At the HSE06 level, an In vacancy near the interface of Al2O3 on In-terminated InP(001) (6.5 Å into the InP from interface 1, the upper cation-terminated (001) face of InP against Al2O3, at a site bonded to 4 P) (remark: one site in one model; a metastable level; the defect moves or rebonds away from this site; not converged with the cell's size; this method missed its lab check) shows a +1/0 CTL relative to the InP VBM of 1.31 eV, a (+1/0) charge transition level below the CBM of InP of 0.01 eV, a thermodynamic transition level ε(+1/0) relative to the valence band maximum of amorphous Al2O3 of 3.09 eV and a depth of the (+1/0) defect level below the conduction band edge of amorphous Al2O3 of 2.35 eV. At the transition-state theory with Eckart tunneling on ωB97M-V//ωB97X-D3(BJ) level, the gas-phase reaction Hf(CH3O)3Cp + HOSiH2OSiH2OH → Hf(OSiH2OSiH2OH)(CH3O)3 + CpH (second reactant: a molecular model of a pair of neighbouring silanols; surface modeled: silica) (remark: not checked against measurements; a proton relay through the neighboring OH wasn't searched, and can be far lower; another of the model's groups binds in the highest saddle, which may lie too low) shows a log10 of the reaction efficiency k/k_coll at 200 °C in the high-pressure limit of -6.8.